Computed values

## SrCaF2 (R-3m)
optB86b-vdW results
remark: doubtful
average electron speed at the Fermi level: 2.708 10⁵ m/s